Computed values

Cu2O(100) with bridging OH at an areal density of 5.6/nm², standing in for copper's native oxide, (1,3-cyclohexadiene)(p-cymene)ruthenium adsorbed, slab cell with a surface area of 1.43 nm² by r2SCAN+rVV10 (remark: crowded by its periodic images) -> change in the cell's dipole moment on adsorption (positive if its positive end points outward) 0.33 e Å, zero-point correction to the adsorption energy 0.01 eV, harmonic entropy of adsorption (250 °C, 1 bar) -198 J/(mol K)
OH-terminated a-SiO2 with 0.7 HF/nm² adsorbed (rearranged structure), A = 1.45 nm² per surface cell by r2SCAN+rVV10 (remark: a rebuilt layer, which a real surface needn't reach; one patch of a glass that a learned potential made) -> mean Bader charge (added F bonded to 1 Si) -0.87 e, mean F-Si bond length (added F bonded to 1 Si) 1.581 Å
reaction AlCpCl* → Al(Cp)* + Cl* on Al-terminated RuAl(100) by harmonic transition-state theory on optB88-vdW//rev-vdW-DF2 (remark: the same calculation in rev-vdW-DF2 missed its lab check on barriers) -> log10 of the forward rate constant in s⁻¹ (200 °C) 9.4, log10 of the forward rate constant in s⁻¹ (300 °C) 9.9, log10 of the forward rate constant in s⁻¹ (400 °C) 10.3
molybdenum cobalt boride (MoCoB) (Pnma, No. 62), at the r2SCAN equilibrium geometry, lattice constants ordered b < a < c by r2SCAN + Boltzmann transport with a constant mean free path (remark: this method missed its lab check; the bands' parts of the mean Hall coefficient nearly cancel, so unequal scattering could change even its sign) -> apparent carrier density from the size of the mean Hall coefficient at 295 K 1.26 ×10²² cm⁻³, Hall mobility at 295 K per nm of mean free path 1.42 cm²/(V s)